crystal, symmetry, case, functional, result
ZnCoS2, P-4m2, on the lattice of ZnCoSe2, TASK, net spin moment 0.00 Bohr magnetons per atom
Au-Ag-Sn compound Au₂AgSn, R3m, -, HSE06 hybrid DFT, lowest zone-centre optic mode frequency (negative when imaginary) 51.45 cm^-1
Fe-Co-Ni compound FeCoNi₆, Cmcm, "+1% biaxial strain in the (010) plane, other dimensions held", HSE06 hybrid DFT, net spin moment 1.20 Bohr magnetons per atom
radium chromium sulfide (RaCrS₂), P4/nmm, +3% biaxial strain in the (001) plane, TASK, N(E) within ~0.2 eV of EF 0.175 states/eV per atom; spin polarization near the Fermi level 100 %; largest atomic spin magnetic moment 3.856 Bohr magnetons